At the vdW-DF3-opt2 level, neutral interstitial boron (Bᵢ) in cubic VW intermetallic (space group Pm3̄m, #221) (periodic cell with 32 atoms) shows a density of states N(E) averaged over approximately E_F ± 0.4 eV of 0.799 states/eV per atom.

At the v2-sregTM level, a neutral Ir-on-Rh antisite in Pu2Ir3Rh3B4 (space group P6/mmm) (24-atom cell) shows a density of states N(E) averaged over approximately E_F ± 0.4 eV of 0.757 states/eV per atom, a spin polarization near the Fermi level of 66.86 %, a total magnetization of the cell of 20.93 Bohr magnetons and a maximum local spin moment of 5.245 Bohr magnetons.

According to optB88-vdW, a substitutional arsenic impurity at the sulfur site (As_S) (site 4 of 4) in monoclinic GaIn₃S₄Te₂ (space group Cm, #8) (1 of 12 replaced) has a density of states N(E) averaged over approximately E_F ± 0.4 eV of 0.156 states/eV per atom.

At the HSE12s level, the neutral indium vacancy (V_In) (site 3 of 5) in tetragonal La₂CuIn₇ intermetallic (space group P4mm, #99) (periodic cell with 30 atoms) shows a density of states N(E) averaged over approximately E_F ± 0.4 eV of 0.311 states/eV per atom.

At the OFR2 level, a substitutional calcium impurity at the ruthenium site (Ca_Ru) in cubic ruthenium dioxide (RuO₂) (space group Pa3̄, #205) (1 of 8 replaced) shows a density of states N(E) averaged over approximately E_F ± 0.4 eV of 0.615 states/eV per atom.

According to DFT (r2SCAN), a neutral rhodium-on-nickel antisite (Rh_Ni) in tetragonal MgRh₄NiIn₂ intermetallic (space group P4/mmm, #123) (periodic cell with 32 atoms) has a density of states N(E) averaged over approximately E_F ± 0.4 eV of 0.540 states/eV per atom, a spin polarization near the Fermi level of -34.08 %, a total magnetization of the cell of 8.837 Bohr magnetons and a maximum local spin moment of 1.181 Bohr magnetons.

At the hybrid DFT (HSE06) level, orthorhombic calcium lanthanum gallium nitride (Ca₂LaGaN) (space group Cmmm, #65) shows a density of states N(E) averaged over approximately E_F ± 0.4 eV of 0.623 states/eV per atom.

At the DFT (r2SCAN) level, a substitutional gold impurity at the ruthenium site (Au_Ru) in tetragonal RuCo₂Ni intermetallic (space group P4/mmm, #123) (25% Au substitution) shows a density of states N(E) averaged over approximately E_F ± 0.4 eV of 0.913 states/eV per atom, a spin polarization near the Fermi level of -42.00 %, a total magnetization of the cell of 22.62 Bohr magnetons and a maximum local spin moment of 2.064 Bohr magnetons.

At the DFT (r2SCAN) level, α-dicobalt silicide shows a density of states N(E) averaged over approximately E_F ± 0.4 eV of 0.668 states/eV per atom, a spin polarization near the Fermi level of -29.97 % and a maximum local spin moment of 1.034 Bohr magnetons.

According to DFT (r2SCAN), rhombohedral La₂Ru₃Ni intermetallic (space group R3̄m, #166) has a density of states N(E) averaged over approximately E_F ± 0.4 eV of 0.850 states/eV per atom.

According to N12, a substitutional zinc impurity at the manganese site (Zn_Mn) in tetragonal barium strontium manganese oxide (BaSrMn₂O₅) (space group P4/mmm, #123) (1 of 8 replaced) (remark: not the ground state) has a density of states N(E) averaged over approximately E_F ± 0.4 eV of 0.275 states/eV per atom, a spin polarization near the Fermi level of 9.69 %, a total magnetization of the cell of 26.12 Bohr magnetons and a maximum local spin moment of 3.421 Bohr magnetons.

At the hybrid DFT (HSE06) level, a substitutional hafnium impurity at the tin site (Hf_Sn) in hexagonal Cu₃Sn intermetallic (space group P6₃/mmc, #194) (1 of 6 replaced) shows a density of states N(E) averaged over approximately E_F ± 0.4 eV of 0.246 states/eV per atom.